{"formula": "MgLaLuSe4", "sg": "#107", "xc": "vdW-DF-C09", "mean electron mass [m_e]": 0.59}